Computed values

With rev-vdW-DF2, we obtain for the band of the Si-Cl stretch of Cl bonded to Si (mixed with the motion of the slab's own bonds; one mode per cell) at the reacting site after the step BCl3(g) → BCl2* + Cl* (at the two atoms of one dimer (bare Si and bare Si)) on Si(001)-2×1 with all other surface sites capped by H (lateral cell size 2.4 nm²) (remark: the product may have lower forms) an average length of the bonds undergoing the stretching vibration of 2.102 Å.
Calculations on the band of the O-H stretch of hydrogen-bonded OH bonded to Si (the lower in wavenumber of 2 such; one mode per cell) at the reacting site after the step O-H* + Hf(MeCp)2Me(OMe) → O-Hf(MeCp)2(OMe)* + CH4 on Q³ α-cristobalite SiO2(101) surface (4.9 SiOH nm⁻²) (lateral cell size 1.6 nm²) with r2SCAN+rVV10 (remark: the product may have lower forms) yield an average length of the bonds undergoing the stretching vibration of 0.978 Å, a bond-parallel Cartesian force constant k_∥ between the two bonded atoms of 42.2 eV/Å² and a hydrogen-to-oxygen distance in the hydrogen bond of 1.93 Å.